Calculated properties

formula	symmetry	functional	result
hexagonal HfTaCAs	No. 187	r²SCAN	C11 350 GPa; C12 114 GPa; C13 142 GPa; C33 400 GPa; C44 183 GPa
monoclinic Mo₃Al₈	No. 12	r²SCAN	C46 -20.1 GPa
triclinic C₁₃H₉F₂NO	No. 2	r2SCAN+rVV10	C45 -0.9 GPa; C46 0.8 GPa; C56 -1.6 GPa
monoclinic Y₅Sc	No. 8	r²SCAN	C44 27.2 GPa; C55 31.0 GPa; C66 27.7 GPa; C15 -2.3 GPa; C25 5.4 GPa; C35 2.9 GPa
orthorhombic ZnGeO₃ (zinc metagermanate)	No. 62	r²SCAN	C44 125 GPa; C55 106 GPa; C66 108 GPa
orthorhombic Mg₂Mn₃O₈	No. 31	r2SCAN+U	C11 336 GPa; C12 113 GPa; C13 90.0 GPa; C22 320 GPa; C23 95.1 GPa; C33 205 GPa
monoclinic NiCu	No. 12	r²SCAN	C11 308 GPa; C12 129 GPa; C13 140 GPa; C22 295 GPa; C23 149 GPa; C33 279 GPa
hexagonal LiI (lithium iodide)	No. 194	r2SCAN+rVV10	C11 43.8 GPa; C12 16.7 GPa; C13 9.9 GPa; C33 46.3 GPa; C44 11.1 GPa
tetragonal Mg₄IrAg₃	No. 123	r²SCAN	C11 127 GPa; C12 71.2 GPa; C13 67.2 GPa; C33 105 GPa; C44 62.5 GPa; C66 62.8 GPa
triclinic Y₂As₄O₉	No. 2	r²SCAN	C44 26.7 GPa; C55 19.1 GPa; C66 39.4 GPa; C14 -2.7 GPa; C15 0.8 GPa; C16 -5.2 GPa
monoclinic ZrTi₂Pd₄As₄	No. 6	r²SCAN	C46 -0.3 GPa
MgRh4	I4/m	r²SCAN	C11 312 GPa; C12 142 GPa; C13 155 GPa; C33 303 GPa; C44 137 GPa; C66 126 GPa
U2V2O11	P21/c	r²SCAN	C11 25.1 GPa; C12 30.4 GPa; C13 37.8 GPa; C22 175 GPa; C23 58.2 GPa; C33 114 GPa
C9H12INO3	P21	r2SCAN+rVV10	C44 8.2 GPa; C55 9.2 GPa; C66 8.7 GPa; C15 -1.0 GPa; C25 3.1 GPa; C35 1.8 GPa
orthorhombic YbPdGa	No. 62	r²SCAN	C11 109 GPa; C12 62.5 GPa; C13 64.7 GPa; C22 129 GPa; C23 94.8 GPa; C33 128 GPa
triclinic Co₂As₂O₅	No. 2	r2SCAN+U	C11 130 GPa; C12 34.2 GPa; C13 38.8 GPa; C22 73.9 GPa; C23 22.1 GPa; C33 81.8 GPa